DFT results

At the r2SCAN level, the sodium–chlorine complex (Na_Cd–Cl_Te) in CdTe (charge 0, C3v symmetry, local vibrational mode: the highest of 2, shared by the defect's Cl and Na) (remark: the cell may be too small) shows a KE(defect Na)/KE(mode) of 0.72, a KE(defect Cl)/KE(mode) of 0.24 and an angle between ⟨111⟩ and the displacement of the defect Na atom of 0 deg.

According to RPBE//r²SCAN+rVV10, the etch step *NiBr + *Br → NiBr2(g) (the Ni is an adatom, and takes Br from the terrace) on Ni(111) with 1.2 Br/nm² on the terrace (periodic surface cell, 0.83 nm² in area) (remark: not checked against measurements) has an energy of reaction to the adsorbed products, desorption energy not included of -0.11 eV.

At the r²SCAN+rVV10 level, a gain peak (mostly the C-H stretch of CH3 bonded to C) in the infrared difference spectrum (after less before, reacting groups only, field normal to the surface, 20 cm-1 line width) of the step O-H* + AlEt3 → O-AlEt2* + C2H6 on hydroxylated monoclinic HfO2(-111), with 2.3 terminal OH and 2.3 bridging OH per nm² (1.3 nm² cell) (remark: not checked against measurements; the product may have lower forms) shows a ΔIIR gained per cell (equal-height single line) of 39 km/mol.

According to r²SCAN+rVV10, a shorted capacitor of polar (Pca21) HfO2 (001) between Mo(110) electrodes (8 cation planes thick, bcc Mo strained to fit the film, abrupt single-domain model, polarization counted from cubic fluorite, with 1/2 O added and 1/2 H added for each outermost cation at its top interface, polarized toward the top interface, at the interface that the polarization points away from) (remark: not checked against measurements) has a height of the first electrode layer above the film's outermost cations of 2.78 Å, a corrugation of the electrode plane nearest the film of 0.27 Å, a Bader charge summed over the near half of the electrode, per interface area of 3.01 e/nm², a mean Bader charge on the outermost oxygen atoms of the film of -1.25 e and a z(outermost O) − z(outermost cations) in the film (z pointing outward) of 1.47 Å.

According to r²SCAN ΔSCF on HSE06 geometries, an O atom (bonded to 3 Hf at 1.97 to 2.66 Å; 2.8 Å from the defect's centre; 2.5 Å into the amorphous HfO2 from the SiO2/HfO2 interface nearest the channel's upper face) at an O vacancy (charge 0; 2.9 Å into the amorphous HfO2 from the SiO2/HfO2 interface nearest the channel's upper face) in a stack of HfO2/SiO2 on a (110)-oriented silicon substrate (remark: atoms' shifts narrowly missed their lab check; one small model of the interface; not converged with the cell's size) has an O 1s binding energy shift with respect to the same atom without the defect of -0.04 eV.

According to DD-PBE0 on HSE06 geometries, the hydrogen–vacancy complex (H_i–v_Ge) in Ge (at the measured lattice, charge -2, spin 1/2, about Cs symmetry, nucleus: Ge with 4 Ge at 2.45 to 2.46 Å, 4.27 Å from the atom with the most spin, mean of 2 alike) (remark: probably depends on the cell's size; sensitive to the k-mesh; the isotropic part lacks core polarization) has an isotropic ⁷³Ge hyperfine constant of -3.60 MHz and an anisotropic ⁷³Ge hyperfine coupling constant b (A∥ = a + 2b) of -1.18 MHz.

At the DD-RSH-CAM level, palladium on the titanium site (Pd_Ti) in rhombohedral TiBaO3 in R3m (remark: this charge state isn't settled) shows a dNN(Pd–O) at q = -3 of 2.22 Å and a Pd off-site displacement, q = -3 of 0.12 Å.

At the r²SCAN+rVV10 level, the etch step *Zr + *OH + HI(g) → *Zr-I + H2O(g) (HI turning OH into H2O) on ZrO2(001) (monoclinic phase), hydroxylated with 7.5 bridging OH/nm² (simulation box with 1.07 nm² in-plane area) (remark: so low a frequency is only rough) shows a TS imaginary frequency (lower bound) of 93 cm-1.